| Crystal | Space group | Case | Theory | Remark | Result |
|---|---|---|---|---|---|
| rhombohedral CsAg | R-3m, rhombohedral | - | r2SCAN+rVV10 | - | magnetic moment 0.00 μB/atom |
| orthorhombic CaHfO3 | Pnma | - | r²SCAN | - | density 6.97 g/cm³; energy above competing phases -38 meV/atom; cohesive energy 7.05 eV/atom |
| orthorhombic ZrVP | Pnma, orthorhombic | (101) surface plane | r2SCAN+rVV10 | - | surface energy 2.47 J/m2 |
| tetragonal Mg$_2$PoSe | I-42d, tetragonal | - | HSE06 | - | calculated least direct gap 2.33 eV |
| Nb-doped WS$_2$ (10^20.7 cm⁻³) grown at 1100 °C with an anion share of 0.8 | - | - | VASP (PBEsol) | in holes, at the solubility limit | log10 of the doping limit per cm³ 20.93 |
| trigonal CaAlGeH | P3m1, trigonal | - | r2SCAN+rVV10 | - | calculated band gap 0.77 eV |
| 10^15 cm⁻³ K-doped CuGaO$_2$ from growth at 900 °C, Cu share 1 and anion share 0.9 | - | - | VASP (PBEsol with hybrid band edges) | - | log10 of the compensating charge per cm³ 19.39 |
| YIrGe2 | Immm | - | r²SCAN | - | formation energy -0.88 eV/atom |
| Sm3Y2Pd2Sb | Pna21 | - | r²SCAN | - | formation energy -0.77 eV/atom |
| monoclinic NaGe$_2$N$_3$ | Cc, monoclinic | start: r²SCAN | GW (G₀W₀@r2SCAN) | - | calculated band gap 3.36 eV |
| α-VIr | Cmmm | - | r2SCAN+rVV10 | - | calculated band gap 0.00 eV |
| Si: silicon with 1 C, 1 N and 2 H added, and 1 Si removed, in charge state −1, structure 698363 | - | - | r²SCAN | - | energy from the start -1.68 eV |
| Pb3Te4 | R-3m | - | r2SCAN+rVV10 | - | magnetic moment 0.00 μB/atom |
| trigonal CaAu$_{12}$Pb$_3$Bi$_2$ | P3m1, trigonal | - | r²SCAN | - | volume 21.5 Å³/atom |
| CsZnF3 | P63/mmc | - | r²SCAN | - | formation energy -2.77 eV/atom |
| trigonal LiYTe$_2$ | P-3m1, trigonal | H$_{i}$ | the study of a defect (r2SCAN+rVV10, against HSE06's band edges) | - | defect's formation energy in mid-gap, under the growth that favours it 1.58 eV |
| monoclinic KLuBr$_4$ | P2/c, monoclinic | - | HSE06 | - | calculated band gap 5.70 eV |
| F\|Ge1Si1\|CN at +3% strain with 20×10¹² holes per cm² | - | - | Quantum ESPRESSO (PBE, charged gate) | - | Stark shift of the gap 22 meV; capacitance-equivalent thickness 1.76 nm |
| rhombohedral Ni$_3$Sb$_2$Se$_2$ | R-3m, rhombohedral | - | r²SCAN | - | density 7.26 g/cm³; energy above competing phases 37 meV/atom; cohesive energy 3.71 eV/atom; states at Fermi level 0.29 per eV per atom |
| Y2MgNi2 | P4/mbm | - | r²SCAN | - | volume 20.2 Å³/atom |
| ScAl3SiC4 | P3m1 | - | HSE06 | - | calculated least direct gap 2.73 eV |
| tetragonal Li$_7$O$_2$I$_3$ | I4/mmm, tetragonal | - | r2SCAN+D4 | - | volume 16.7 Å³/atom |
| Zr3Si5 on Si, 3/3 Al in plane 1, doped to 3 × 10²⁰ cm⁻³ | - | - | PBEsol | - | work of separation 2.43 J/m²; Fermi level's depth in the slab's own bands 0.00 eV |
| tetragonal AcPt$_2$Si$_2$ | P4/nmm, tetragonal | (100) surface plane | r²SCAN | - | surface energy 1.16 J/m2 |